Task: estimate the PBEsol result for Ag3Au5Al6 (space group Amm2, #38) (at 2.5 GPa).
Answer: volume 15.9 Å³ per atom

Task: estimate the LDA result for Ti5Ga (space group Cmmm).
Answer: calculated band gap 0.00 eV

Task: estimate the r²SCAN result for Y4BiS3 (space group I4/mmm, #139).
Answer: density 5.723 g/cm³, mean distance to the nearest neighbour 2.800 Å, lattice constant a 5.786 Å, lattice constant c 11.45 Å and mean distance from the Bi site to its 6 nearest neighbours 2.943 Å

Task: estimate the HSE06 result for Sc2OS2 (space group P4/nmm, #129) (+2.4% biaxial strain in the (001) plane).
Answer: calculated smallest direct gap 0.960 eV